Within DFT (r2SCAN), CaSn4 (Imma, No. 74) is found to have a unscreened plasma energy of free electrons of 5.68 eV, a least unscreened plasma energy over polarisations of 3.93 eV, a lowest plasmon of 13.12 eV, a plasmonic quality −ε1/ε2 at 633 nm of 0.91, a sunlight absorbed by an opaque piece of 22 % and a daylight through a 10 nm film of 16 %.

CsTl2Br4 (Cmcm, No. 63) was studied in r2SCAN+rVV10, where its unscreened plasma energy of free electrons equals 1.79 eV, its least unscreened plasma energy over polarisations equals 0.27 eV, its lowest plasmon equals 17.27 eV, its interband onset equals 0.56 eV, its sunlight absorbed by an opaque piece equals 82 % and its daylight through a 10 nm film equals 77 %.

CaRu4P12 (Im-3, No. 204) was studied in DFT (r2SCAN), where its unscreened plasma energy of free electrons equals 1.87 eV, its lowest plasmon equals 21.77 eV, its sunlight absorbed by an opaque piece equals 61 %, its daylight through a 10 nm film equals 40 % and its mean interband ε2 from 800 to 2500 nm equals 14.

Within DFT (r2SCAN), pyrite-type nickel diarsenide is found to have a unscreened plasma energy of free electrons of 2.38 eV, a lowest plasmon of 20.65 eV, a sunlight absorbed by an opaque piece of 41 %, a daylight through a 10 nm film of 11 % and a mean interband ε2 from 800 to 2500 nm of 28.

SrNiSi (Pnma, No. 62) was studied in DFT (r2SCAN), where its unscreened plasma energy of free electrons equals 2.35 eV, its least unscreened plasma energy over polarisations equals 1.57 eV, its lowest plasmon equals 3.78 eV, its width of clear window above plasmon equals 0.00 eV, its plasmonic quality −ε1/ε2 at 633 nm equals 0.10 and its sunlight absorbed by an opaque piece equals 49 %.

Sr2Ga3Sn (Fmmm, No. 69) was studied in DFT (r2SCAN), where its unscreened plasma energy of free electrons equals 2.25 eV, its least unscreened plasma energy over polarisations equals 2.05 eV, its lowest plasmon equals 11.93 eV, its sunlight absorbed by an opaque piece equals 55 %, its daylight through a 10 nm film equals 20 % and its width of hyperbolic range equals 0.00 eV.

Within DFT (r2SCAN), Sc2Pt (P-62m) is found to have a unscreened plasma energy of free electrons of 2.38 eV, a least unscreened plasma energy over polarisations of 1.76 eV, a lowest plasmon of 12.80 eV, a plasmonic quality −ε1/ε2 at 633 nm of 0.06, a sunlight absorbed by an opaque piece of 52 % and a daylight through a 10 nm film of 40 %.

TiCuGaGe (P4/nmm, No. 129) was studied in DFT (r2SCAN), where its unscreened plasma energy of free electrons equals 4.83 eV, its least unscreened plasma energy over polarisations equals 4.41 eV, its lowest plasmon equals 16.57 eV, its sunlight absorbed by an opaque piece equals 42 %, its daylight through a 10 nm film equals 22 % and its width of hyperbolic range equals 0.00 eV.

SrCaCuAu (Amm2, No. 38) was studied in DFT (r2SCAN), where its unscreened plasma energy of free electrons equals 4.24 eV, its least unscreened plasma energy over polarisations equals 3.50 eV, its lowest plasmon equals 8.59 eV, its plasmonic quality −ε1/ε2 at 633 nm equals 0.28, its sunlight absorbed by an opaque piece equals 38 % and its daylight through a 10 nm film equals 37 %.

Within DFT (r2SCAN), Zn4GaAl4 (I4/mmm, No. 139) is found to have a unscreened plasma energy of free electrons of 10.92 eV, a least unscreened plasma energy over polarisations of 10.62 eV, a lowest plasmon of 14.39 eV, a plasmonic quality −ε1/ε2 at 633 nm of 0.78, a sunlight absorbed by an opaque piece of 12 % and a daylight through a 10 nm film of 7 %.

Sr3Pd2Ag2Ge4 (Immm) was studied in DFT (r2SCAN), where its unscreened plasma energy of free electrons equals 3.85 eV, its least unscreened plasma energy over polarisations equals 2.11 eV, its lowest plasmon equals 12.40 eV, its plasmonic quality −ε1/ε2 at 633 nm equals 0.43, its sunlight absorbed by an opaque piece equals 46 % and its daylight through a 10 nm film equals 45 %.

Within DFT (r2SCAN), Zr3AgN (Pm-3m, No. 221) is found to have a unscreened plasma energy of free electrons of 4.05 eV, a lowest plasmon of 13.79 eV, a sunlight absorbed by an opaque piece of 47 %, a daylight through a 10 nm film of 23 % and a mean interband ε2 from 800 to 2500 nm of 20.

Ag3Au2Bi2 (C2/m, No. 12) was studied in DFT (r2SCAN), where its unscreened plasma energy of free electrons equals 4.76 eV, its least unscreened plasma energy over polarisations equals 4.35 eV, its lowest plasmon equals 10.23 eV, its plasmonic quality −ε1/ε2 at 633 nm equals 0.51, its sunlight absorbed by an opaque piece equals 32 % and its daylight through a 10 nm film equals 20 %.

Within DFT (r2SCAN), GdZn2 (Imma, No. 74) is found to have a unscreened plasma energy of free electrons of 3.86 eV, a least unscreened plasma energy over polarisations of 3.56 eV, a lowest plasmon of 13.09 eV, a plasmonic quality −ε1/ε2 at 633 nm of 0.40, a sunlight absorbed by an opaque piece of 40 % and a daylight through a 10 nm film of 33 %.

Within DFT (r2SCAN), CaAuGa2 (Cmcm, No. 63) is found to have a unscreened plasma energy of free electrons of 5.00 eV, a least unscreened plasma energy over polarisations of 4.64 eV, a lowest plasmon of 13.18 eV, a plasmonic quality −ε1/ε2 at 633 nm of 0.14, a sunlight absorbed by an opaque piece of 40 % and a daylight through a 10 nm film of 24 %.

Within DFT (r2SCAN), CuMnS2 (Pmma) is found to have a unscreened plasma energy of free electrons of 2.47 eV, a least unscreened plasma energy over polarisations of 2.14 eV, a lowest plasmon of 19.60 eV, a sunlight absorbed by an opaque piece of 64 %, a daylight through a 10 nm film of 56 % and a width of hyperbolic range of 0.00 eV.

ZrPt2Au (I4/mmm) was studied in DFT (r2SCAN), where its unscreened plasma energy of free electrons equals 4.71 eV, its least unscreened plasma energy over polarisations equals 4.29 eV, its lowest plasmon equals 1.05 eV, its interband onset equals 0.93 eV, its width of clear window above plasmon equals 0.00 eV and its sunlight absorbed by an opaque piece equals 48 %.

Y4C2Se (R-3m, No. 166) was studied in r2SCAN+rVV10, where its unscreened plasma energy of free electrons equals 2.37 eV, its least unscreened plasma energy over polarisations equals 0.82 eV, its lowest plasmon equals 12.94 eV, its sunlight absorbed by an opaque piece equals 66 %, its daylight through a 10 nm film equals 47 % and its width of hyperbolic range equals 0.11 eV.

Mg6Pd5Au (Cmmm, No. 65) was studied in DFT (r2SCAN), where its unscreened plasma energy of free electrons equals 7.02 eV, its least unscreened plasma energy over polarisations equals 6.73 eV, its lowest plasmon equals 14.49 eV, its plasmonic quality −ε1/ε2 at 633 nm equals 1.7, its sunlight absorbed by an opaque piece equals 21 % and its daylight through a 10 nm film equals 46 %.

Within DFT (r2SCAN), Sr2AgGa3Al4 (P-4m2, No. 115) is found to have a unscreened plasma energy of free electrons of 4.11 eV, a least unscreened plasma energy over polarisations of 1.92 eV, a lowest plasmon of 12.83 eV, a sunlight absorbed by an opaque piece of 41 %, a daylight through a 10 nm film of 16 % and a width of hyperbolic range of 0.23 eV.

WNi9In2 (P4/mmm) was studied in DFT (r2SCAN), where its unscreened plasma energy of free electrons equals 2.20 eV, its least unscreened plasma energy over polarisations equals 1.53 eV, its lowest plasmon equals 14.32 eV, its plasmonic quality −ε1/ε2 at 633 nm equals 0.32, its sunlight absorbed by an opaque piece equals 35 % and its daylight through a 10 nm film equals 18 %.

BaTiCuAs2 (I-4m2) was studied in DFT (r2SCAN), where its unscreened plasma energy of free electrons equals 2.15 eV, its least unscreened plasma energy over polarisations equals 1.49 eV, its lowest plasmon equals 11.94 eV, its sunlight absorbed by an opaque piece equals 66 %, its daylight through a 10 nm film equals 41 % and its width of hyperbolic range equals 0.00 eV.

Within DFT (r2SCAN), BaAg3As2 (C2/m, No. 12) is found to have a unscreened plasma energy of free electrons of 2.22 eV, a least unscreened plasma energy over polarisations of 1.24 eV, a lowest plasmon of 11.70 eV, a sunlight absorbed by an opaque piece of 59 %, a daylight through a 10 nm film of 30 % and a width of hyperbolic range of 0.00 eV.

YMg2Al6 (P6/mmm, No. 191) was studied in DFT (r2SCAN), where its unscreened plasma energy of free electrons equals 6.17 eV, its least unscreened plasma energy over polarisations equals 5.94 eV, its lowest plasmon equals 14.41 eV, its plasmonic quality −ε1/ε2 at 633 nm equals 0.36, its sunlight absorbed by an opaque piece equals 27 % and its daylight through a 10 nm film equals 12 %.

Hf6MoIr5 (Cmmm, No. 65) was studied in DFT (r2SCAN), where its unscreened plasma energy of free electrons equals 5.05 eV, its least unscreened plasma energy over polarisations equals 4.70 eV, its lowest plasmon equals 15.92 eV, its sunlight absorbed by an opaque piece equals 44 %, its daylight through a 10 nm film equals 23 % and its width of hyperbolic range equals 0.00 eV.

Within DFT (r2SCAN), LaNiAuGe2 (I-4m2) is found to have a unscreened plasma energy of free electrons of 4.89 eV, a least unscreened plasma energy over polarisations of 4.29 eV, a lowest plasmon of 13.89 eV, a sunlight absorbed by an opaque piece of 47 %, a daylight through a 10 nm film of 27 % and a width of hyperbolic range of 0.00 eV.

SrPt2Al (Pnma, No. 62) was studied in DFT (r2SCAN), where its unscreened plasma energy of free electrons equals 3.46 eV, its least unscreened plasma energy over polarisations equals 2.95 eV, its lowest plasmon equals 11.31 eV, its plasmonic quality −ε1/ε2 at 633 nm equals 0.09, its sunlight absorbed by an opaque piece equals 42 % and its daylight through a 10 nm film equals 24 %.

Within DFT (r2SCAN), Zr2Ni3Si (P63/mmc) is found to have a unscreened plasma energy of free electrons of 2.65 eV, a least unscreened plasma energy over polarisations of 2.57 eV, a lowest plasmon of 17.50 eV, a sunlight absorbed by an opaque piece of 40 %, a daylight through a 10 nm film of 19 % and a width of hyperbolic range of 0.00 eV.

Within DFT (r2SCAN), Ti3Ta2MoB4 (Amm2) is found to have a unscreened plasma energy of free electrons of 4.05 eV, a least unscreened plasma energy over polarisations of 3.53 eV, a lowest plasmon of 22.18 eV, a sunlight absorbed by an opaque piece of 45 %, a daylight through a 10 nm film of 20 % and a width of hyperbolic range of 0.00 eV.

Within DFT (r2SCAN), AuZnAl (F-43m, No. 216) is found to have a unscreened plasma energy of free electrons of 8.78 eV, a lowest plasmon of 3.03 eV, a width of clear window above plasmon of 0.00 eV, a plasmonic quality −ε1/ε2 at 633 nm of 4.1, a sunlight absorbed by an opaque piece of 16 % and a daylight through a 10 nm film of 47 %.

Ag3Zn2Al6 (R-3m, No. 166) was studied in DFT (r2SCAN), where its unscreened plasma energy of free electrons equals 7.25 eV, its least unscreened plasma energy over polarisations equals 5.78 eV, its lowest plasmon equals 13.33 eV, its plasmonic quality −ε1/ε2 at 633 nm equals 1.4, its sunlight absorbed by an opaque piece equals 16 % and its daylight through a 10 nm film equals 13 %.

Pt3AlO8 (R-3m) was studied in r2SCAN+rVV10, where its unscreened plasma energy of free electrons equals 0.66 eV, its least unscreened plasma energy over polarisations equals 0.39 eV, its lowest plasmon equals 8.88 eV, its sunlight absorbed by an opaque piece equals 80 %, its daylight through a 10 nm film equals 86 % and its width of hyperbolic range equals 0.00 eV.